DFT results

At the DFT (LDA) level, MgCd3O4 (space group Cmmm, orthorhombic) (Immm order) (remark: doubtful: it includes the strain energy of another functional's geometry) shows a total-energy difference E − E(ordered Cmmm) of 0.002 meV atom⁻¹.
At the hybrid DFT (HSE06) level, CaSnBi2O8 (space group Cmm2, orthorhombic) (remark: doubtful: it includes the strain energy of another functional's geometry) shows a total-energy difference E − E(ordered Cmmm) of 7.549 meV atom⁻¹.
At the GFN1-xTB (tight binding) level, Pb4SSeTe2 (space group Imma, orthorhombic) (Imma order with 46% unlike pairs) shows a total-energy difference E − E(ordered Cmmm) of -99.69 meV atom⁻¹.